First-principles data

rev-vdW-DF2 predicts that Ba$_3$PbO$_4$ (Amm2, no. 38) (remark: doubtful: the cell and its end members may not have kept one structure) has an alloy formation enthalpy from the Pbcm parent compounds PbO and BaO of -35.04 meV atom⁻¹.
DFT-PBEsol gives MgGdAg (P$\bar{6}$2m, no. 189) (remark: not the ground state; without LO-TO splitting) a maximum zone-center phonon frequency (no LO-TO splitting) of 251 cm^-1.
evGW0@r²SCAN gives a neutral F-site vacancy in Li$_4$HF$_3$ (Pm$\bar{3}$m, no. 221) (32-site supercell) a computed highest occupied to lowest unoccupied eigenvalue gap of 4.169 eV.
r²SCAN+SOC predicts that SrMg$_2$Rh (R3m, no. 160) has an average DOS within approximately ±0.2 eV of the Fermi level of 0.459 states/eV per atom and a Fermi velocity averaged over the Fermi surface of 5.307 10⁵ m/s.
DFT-PBEsol predicts that Ir substituting for Rh (9-fold site) in ZrRhSn (P-62c) (1 in 12) has a substitution energy of 0.29 eV.
SevenNet-0 (machine-learned potential) gives a (010) slab of Zr$_2$CoNi (P2$_1$/m, no. 11) (8.0 Å thick film) a surface energy σ of 1.69 J m⁻².
r²SCAN+rVV10 predicts that Si on the Al site (next to 2 Al, 4 B and 8 Fe) in Fe$_4$Al$_3$B$_2$ (P4/mmm, no. 123) (1 out of 12) has a substitution energy of 0.12 eV.
BLYP gives a neutral La-on-Zr antisite (site 2 of 2) in La4Zr3O12 (R-3) (38-atom cell) a cell spin magnetic moment of 1 μ_B and a max. atomic spin moment m$_s$ of 0.251 μ_B.
DFT-r2SCAN predicts that a neutral interstitial Cu atom in Al$_5$P$_2$Sb$_3$ (I$\bar{4}$m2, no. 119) (50-site supercell) has a computed maximum bandgap in the neighbourhood of the Fermi energy of 1.001 eV and a computed highest occupied to lowest unoccupied eigenvalue gap of 0.000 eV.
PET-OMat-S (machine-learned potential) predicts that HfTiRh$_2$Si$_2$ (Pmn2$_1$, no. 31) has a polycrystalline transverse sound velocity of 3.059 km s⁻¹ and an elastic-constant Debye temperature T$_D$ of 410.5 K.
DFT-r2SCAN predicts that a (10$\bar{1}$0) slab of LiSnS$_2$ (R$\bar{3}$m, no. 166) (6.5 Å thick film) has a work function of 4.63 eV.
DFT-HSE06 gives Ni substituting for Pd in PdPbF6 (R-3m) (1 in 4) a computed maximum bandgap in the neighbourhood of the Fermi energy of 2.888 eV and a computed highest occupied to lowest unoccupied eigenvalue gap of 2.888 eV.